DFT results

Compound	Case	Theory	Remark	Result
(111) surface of silicon with one F atop every top-layer Si atom	etch step (*Si)3Si• + CH3F(g) → (*Si)3SiF + CH3(g) (the dangling bond taking F from CH3F), 1.15 nm² cell	RPBE//r²SCAN+rVV10	not checked against measurements	adsorption energy before reaction (negative if bound) 0.08 eV; reaction energy (from the separated reactants to the separated products) -0.65 eV; reaction energy (from the separated reactants to the adsorbed products, before desorption) -0.59 eV; desorption energy of the gaseous product -0.07 eV
low-quartz SiO<sub>2</sub> (0001) surface covered with geminal silanols at 9.7 OH groups per nm²	etch step (*O)SiF3 + NH3(g) → *OH + SiF3(NH2)(g) (NH3 breaking the last Si-O back bond; once the site has reacted with 1 HF), 1.44 nm² cell	r²SCAN+rVV10	not checked against measurements	adsorption energy before reaction (negative if bound) -0.80 eV; reaction energy (from the separated reactants to the separated products) 0.91 eV; reaction energy (from the separated reactants to the separated products, at the best site found) 0.56 eV; reaction energy (from the separated reactants to the adsorbed products, before desorption) 0.07 eV